1. Ru [P63/mmc], Si on Ru's site at the top of the slip by 1/3[1-100] on (0001): RPBE on r²SCAN geometries (remark: not checked against measurements; the reference site may not be converged) segregation energy at the site closest to the fault plane (negative = bound) -0.469 eV
2. C in place of one Ti atom 2.2 Å below the Ti(0001) surface: RPBE on rescaled rev-vdW-DF2 geometries (remark: the same calculation in rev-vdW-DF2 missed its lab check on pure metals; magnetic, but relaxed without spin; a whole plane shifted sideways, so it may depend on the slab's size; metastable, as a structure with a displaced host atom lies over 1 eV lower; reference state: metastable, as a structure with a displaced host atom lies over 1 eV lower) segregation energy E<sub>seg</sub> with respect to the same type of site at a depth of 4.5 Å (negative if this site is favoured) -0.18 eV
3. CdTe [F-43m, no. 216], Hg substituting for Cd at the (111) coherent twin boundary, twinned by rotation, not reflection, net charge 0: HSE06 on r²SCAN geometries (remark: not checked against measurements) segregation energy at the site closest to the fault plane (negative = bound) 0.002 eV, minimum segregation energy among sites near the fault, negative if attractive 0.001 eV
4. GaP [F-43m, no. 216], sulfur replacing phosphorus at the intrinsic stacking fault on the (111) plane, charge state +1: PBEsol on rescaled r²SCAN geometries (VASP) (remark: not checked against measurements; uncertain by about 0.005 eV from the potential step across the fault) dopant segregation energy at the site closest to the fault plane, taken from the side of the polar fault with the lower dopant energy, negative values meaning segregation is favored -0.012 eV
5. IrAl [Pm-3m], Ta on Al's site at the antiphase boundary on (110), with a shift of 1/2[1-11], after sliding sideways from the ideal structure: PBEsol on r²SCAN geometries (remark: not checked against measurements; the reference site may not be converged) segregation energy at the site closest to the fault plane (negative = bound) -1.105 eV
6. Sn substituting for one Co atom at a depth of 0.7 Å in Si-terminated CoSi<sub>2</sub>(111), Sn shifts off the site during geometry optimization: BEEF-vdW on rescaled rev-vdW-DF2 geometries (remark: the same calculation in rev-vdW-DF2 missed its lab check on pure metals; the thin clean slab is slightly more stable with its upper planes slid; reference state: metastable, as a structure with a displaced host atom lies lower) segregation energy E<sub>seg</sub> with respect to the same type of site at a depth of 3.8 Å (negative if this site is favoured) -2.76 eV
7. Si [Fd-3m, no. 227], As substituting for Si at the (111) coherent twin boundary, charge state +1: PBEsol on rescaled r²SCAN geometries (VASP) (remark: not checked against measurements) segregation energy at the site closest to the fault plane (negative = bound) -0.018 eV
8. MoSi<sub>2</sub> [I4/mmm, no. 139], Zr substituting for Mo at the (110) stacking fault, one half-crystal displaced by 1/4[1-11] relative to the other: RPBE on r²SCAN geometries (remark: not checked against measurements) segregation energy at the site closest to the fault plane (negative = bound) -0.165 eV, minimum segregation energy among sites near the fault, negative if attractive -0.235 eV
9. Rh [Fm-3m, no. 225], Ge substituting for Rh at the (111) coherent twin boundary: RPBE on r²SCAN geometries (remark: not checked against measurements) segregation energy at the site closest to the fault plane (negative = bound) -0.054 eV, minimum segregation energy among sites near the fault, negative if attractive -0.048 eV
10. antimony substituting for a single rhodium atom 0.8 Å beneath the silicon-terminated (011) surface of RhSi in the MnP structure, unit cell with b < a < c, Sb leaves the site during geometry optimization: BEEF-vdW on rescaled rev-vdW-DF2 geometries (remark: the same calculation in rev-vdW-DF2 missed its lab check on pure metals; reference state: a whole plane shifted sideways, so it may depend on the slab's size; reference state: metastable, as a structure with a displaced host atom lies lower) segregation energy E<sub>seg</sub> with respect to the same type of site at a depth of 3.3 Å (negative if this site is favoured) -1.88 eV
11. Pt [Fm-3m], Ir on Pt's site at the intrinsic stacking fault on (111): DFT (r2SCAN) (remark: not checked against measurements) segregation energy at the site closest to the fault plane (negative = bound) 0.037 eV, minimum segregation energy among sites near the fault, negative if attractive -0.018 eV
12. Ni in place of one Pd atom in the top plane of the Pd(100) surface: RPBE on rescaled rev-vdW-DF2 geometries (remark: the same calculation in rev-vdW-DF2 missed its lab check on pure metals; magnetic, but relaxed without spin; reference state: magnetic, but relaxed without spin) segregation energy E<sub>seg</sub> with respect to the same type of site at a depth of 3.9 Å (negative if this site is favoured) 0.22 eV
13. Al [Fm-3m, no. 225], Cr substituting for Al at the (111) coherent twin boundary: RPBE on r²SCAN geometries (remark: not checked against measurements; the reference site may not be converged) segregation energy at the site closest to the fault plane (negative = bound) 0.031 eV, minimum segregation energy among sites near the fault, negative if attractive 0.022 eV
14. GaN [P63mc], S on N's site at the extrinsic stacking fault on (0001), charge +1: DFT (r2SCAN) (remark: not checked against measurements) dopant segregation energy at the site closest to the fault plane, taken from the side of the polar fault with the lower dopant energy, negative values meaning segregation is favored 0.134 eV, minimum segregation energy over sites near the planar fault, for the side of the polar fault on which the defect has the lower energy, negative if bound to the fault -0.016 eV
15. W [Im-3m, no. 229], interstitial carbon at a coherent (112) twin boundary: PBEsol on r²SCAN geometries (remark: not checked against measurements; may not be converged with the cell's size) segregation energy at the lowest-energy site in the fault (negative = bound) -1.975 eV
16. B_Co defect 0.2 Å beneath the Al/Co-terminated (110) surface of CoAl: BEEF-vdW on rescaled rev-vdW-DF2 geometries (remark: the same calculation in rev-vdW-DF2 missed its lab check on pure metals; reference state: run without spin, though it may be magnetic) segregation energy E<sub>seg</sub> with respect to the same type of site at a depth of 4.1 Å (negative if this site is favoured) -1.34 eV
17. TiN [Fm-3m, no. 225], N vacancy at the energy maximum along the 1/2[1-10] slip on (110): PBEsol on r²SCAN geometries (remark: not checked against measurements) segregation energy at the site closest to the fault plane (negative = bound) 0.074 eV, minimum segregation energy among sites near the fault, negative if attractive 0.013 eV
18. Cu [Fm-3m, no. 225], Re_Cu at the (111) extrinsic stacking fault: PBEsol on r²SCAN geometries (remark: not checked against measurements) segregation energy at the site closest to the fault plane (negative = bound) 0.029 eV, minimum segregation energy among sites near the fault, negative if attractive 0.009 eV
19. Nb [Im-3m], Au on Nb's site at the coherent twin boundary on (112), after sliding sideways from the ideal structure: DFT (r2SCAN) (remark: not checked against measurements) segregation energy at the site closest to the fault plane (negative = bound) -0.007 eV
20. Ge [Fd-3m, no. 227], Ga_Ge at the (111) extrinsic stacking fault, charge state 0, with its electron or hole retained, as under heavy doping: PBEsol on rescaled r²SCAN geometries (VASP) (remark: not checked against measurements) segregation energy at the site closest to the fault plane (negative = bound) -0.008 eV, minimum segregation energy among sites near the fault, negative if attractive -0.008 eV
21. Au [Fm-3m], Cd on Au's site at the intrinsic stacking fault on (111): r²SCAN (VASP) (remark: not checked against measurements) segregation energy at the site closest to the fault plane (negative = bound) -0.040 eV
22. WSi<sub>2</sub> [I4/mmm, no. 139], O substituting for Si at the (110) stacking fault, one half-crystal displaced by 1/4[1-11] relative to the other: PBEsol on r²SCAN geometries (remark: not checked against measurements; the reference site may not be converged; a lower structure may be missing) segregation energy at the site closest to the fault plane (negative = bound) -0.548 eV
23. InAs [F-43m, no. 216], substitutional Ge on the As sublattice at an anti-phase boundary on (110), translated along the interface relative to the ideal geometry, total charge -1: PBEsol on r²SCAN geometries (remark: not checked against measurements; the reference site may not be converged) segregation energy at the site closest to the fault plane (negative = bound) -0.342 eV
24. CdSe [P63mc], Be on Cd's site at the I2 stacking fault on (0001), charge 0: HSE06 on r²SCAN geometries (VASP) (remark: not checked against measurements) segregation energy at the site closest to the fault plane (negative = bound) -0.008 eV, minimum segregation energy among sites near the fault, negative if attractive -0.014 eV